{"formula": "orthorhombic LaPtTe (lanthanum platinum telluride)", "sg": "Pnma, no. 62", "xc": "r2SCAN+rVV10", "magnetic moment [μB/atom]": 0.00}
{"formula": "tetragonal CrVO4 (chromium vanadium oxide)", "sg": "I41md, no. 109", "xc": "PBE+U", "magnetic moment [μB/atom]": 0.50}
{"formula": "orthorhombic CsMnF4 (cesium manganese fluoride)", "sg": "Pmma, no. 51", "xc": "r2SCAN+U", "magnetic moment [μB/atom]": 0.00}
{"formula": "monoclinic Er3O3BrCl2", "sg": "C2/m, no. 12", "xc": "PBE", "remark": "4f moments left out", "magnetic moment [μB/atom]": 0.00}
{"formula": "orthorhombic Li2GeO3", "sg": "Cmc21, no. 36", "xc": "r2SCAN+rVV10", "magnetic moment [μB/atom]": 0.00}
{"formula": "TiVCl2F4", "sg": "P1", "xc": "r2SCAN+U", "magnetic moment [μB/atom]": 0.38}
{"formula": "monoclinic CsCu3Se2 (cesium copper selenide)", "sg": "C2/c, no. 15", "xc": "HSE06", "magnetic moment [μB/atom]": 0.00}
{"formula": "Cs2ScInBr6", "sg": "Fm-3m", "xc": "r²SCAN", "magnetic moment [μB/atom]": 0.00}
{"formula": "rhombohedral KSbCl6", "sg": "R-3, no. 148", "xc": "PBE", "magnetic moment [μB/atom]": 0.00}
{"formula": "LiAlTe2", "sg": "Pna21", "xc": "r2SCAN+rVV10", "magnetic moment [μB/atom]": 0.00}
{"formula": "trigonal intermetallic Lu2YMg3", "sg": "P-3m1, no. 164", "xc": "r²SCAN", "magnetic moment [μB/atom]": 0.00}
{"formula": "monoclinic KCr3S5 (potassium chromium sulfide)", "sg": "C2/m, no. 12", "xc": "r²SCAN", "remark": "the magnetic order is undecided", "magnetic moment [μB/atom]": 0.33}
{"formula": "Dion–Jacobson RbSr2Ta3O10", "xc": "r²SCAN", "magnetic moment [μB/atom]": 0.00}
{"formula": "tetragonal Ba2LaBiO6 (barium lanthanum bismuth oxide)", "sg": "I4/m, no. 87", "xc": "r²SCAN", "magnetic moment [μB/atom]": 0.00}
{"formula": "tetragonal W5CrP2 (tungsten chromium phosphide)", "sg": "P-4m2, no. 115", "xc": "r²SCAN", "magnetic moment [μB/atom]": 0.00}
{"formula": "tetragonal SrCN2", "sg": "I4/mcm, no. 140", "xc": "HSEsol", "magnetic moment [μB/atom]": 0.00}